CoNiSi₄ [C2/m], (100) face, 18.5 Å thick by LDA → vacuum work function 5.05 eV
CrAlB₃ [Cm], (010) face, 7.3 Å thick by LDA (remark: doubtful) → vacuum work function 4.48 eV
HfNI, tellurium at the iodine position (Te_I) in a sheet, 1 of 8 replaced by PBE (remark: doubtful) → vacuum work function 4.87 eV
Ni₂GeSi [Pmn2₁], (010) face, 16.2 Å thick by PBE → vacuum work function 4.68 eV
TaSi₂, (001) film, film thickness ~8 Å by PBEsol → vacuum work function 4.15 eV
AlGa₂N₃ [P3̄m1], (101̄0) face, 5.2 Å thick by WC → vacuum work function 5.21 eV
fcc Al, (001) face, 22.2 Å thick by LDA → vacuum work function 4.48 eV [experiment: work function = 4.41 eV (fcc, (001) face)]
Mn2RuPtP2 [Pmn21], (100) surface, 3.6 Å film by PBEsol → vacuum work function 4.61 eV